{"compound": "ScF3(100) (6-fold coordinated site)", "system": "reaction ScI* + 2 F* → Sc vacancy + ScF2I(g) at a top Sc atom (originally bonded to 6 F), simulation cell with a 1.62 nm² cross-section parallel to the surface", "method": "HSE06-D3(BJ)//r2SCAN+rVV10", "remark": "not checked against measurements; includes a rearrangement of the surface; the vacancy's form may be peculiar to r2SCAN+rVV10", "desorption energy of the etching product [eV]": 5.08}